compound  space group  system  functional  remark  result  experimental value
Li2 Nb1 O3  C2/m  -  r2SCAN+D3(BJ)-ATM  -  heat of formation -2.58 eV/atom  -
(101̄0) C1 Mo1 W1 surface  P3̄m1  slab thickness = 5.3 Å  DFT (r2SCAN)  -  average nearest-neighbor distance 2.072 Å; film thickness (nucleus to nucleus) 3.740 Å; closest atom–atom distance 2.028 Å  -
Ba3Sr  Cmcm  neutral Sr vacancy, 32-atom cell, Sr-rich  DFT (r2SCAN)  -  energy of formation 1.06 eV  -
CoPtNi2Al4  P4mm  (110) surface, 4.1 Å film  PBEsol+SOC  -  max. atomic spin moment ms 1.242 μ_B; maximum absolute local orbital moment 0.115 μ_B  -
Ge1 In1 N2 Ti4  P6̄m2  -  r2SCAN+SOC  -  density of states within about 0.2 eV of the Fermi energy 0.522 states/eV per atom  -
ilmenite CdSnO3  R-3  -  DFT (PBEsol)  -  a-axis length 5.482 Å; c-axis lattice parameter 14.96 Å  a = 5.454, c = 14.968 Å (ilmenite)
Ge4 Si1 Sn1  P1  In on the Sn site (InSn) (next to 2 Ge and 2 Si), on 1 of 4 sublattice sites  DFT (LDA)  doubtful: it includes the strain energy of another functional's geometry  energy of substitution 0.39 eV  -
Sr9CaSi6  C2/m  Sc substituting for Sr (4-fold site), 1 in 18  GAM  doubtful: it includes the strain energy of another functional's geometry  energy of substitution -0.10 eV  -